Simulation summary

| Compound | Space group | Case | Theory | Result |
|---|---|---|---|---|
| SrMgNiF6 (strontium magnesium nickel fluoride) | No. 163 | - | r2SCAN+U and HSE06 | static dielectric constant ε0 5.9 |
| Ba4TeSeI2 | No. 10 | for T = 300 K | r2SCAN+rVV10 | cubic-to-harmonic force ratio in percent at classical thermal displacements 22; percent of heat-carrying phonon scattering due to four-phonon processes 17; Wigner coherence term as a percentage of total κL 3 |
| Li2MnF6 (lithium manganese fluoride) | No. 164 | - | r2SCAN+U | specific isochoric heat capacity cv at T = 298 K 0.969 J/(g K) |
| monoclinic GeAs | - | - | r2SCAN and r2SCAN+rVV10 | clamped-ion dielectric permittivity ε(∞) 13.1; ionic contribution to the dielectric constant 0.82; optical index n 3.62; birefringence Δn 0.228; sub-gap reflectivity R 0.321; clamped-ion polarisability 9.02 Å³ per formula unit |